First-principles data

Q: What does DFT (r2SCAN) give for the V_{S}-Nb_{Mo} complex in molybdenite (molybdenum(IV) sulfide) (space group #194)?
A: The relative energy of the most stable configuration found at 3.98 Å separation (q = -1, closest pair set to zero) is 0.03 eV, the relative energy of the most stable configuration found at 4.61 Å separation (q = -1, closest pair set to zero) is 0.07 eV and the relative energy of the most stable configuration found at 5.08 Å separation (q = -1, closest pair set to zero) is 0.04 eV.

Task: estimate the hybrid DFT (HSE06) result for SnCdCu2SeS3(20-1) (space group #8) (Cu2SeS-terminated, with CdSnS2 beneath, from the bulk band edges).
Answer: valence band maximum below the vacuum level 6.13 eV

Task: estimate the DFT (r2SCAN) result for a random alloy of MgSi0.875Ge0.125As2 (space group #122).
Answer: V/N 23.5 Å^3/atom

Q: What does DFT (r2SCAN) give for a self-trapped hole in AlGaN2 (space group #156) (remark: no self-trapped carrier was found)?
A: The polaron binding energy is 0.00 eV.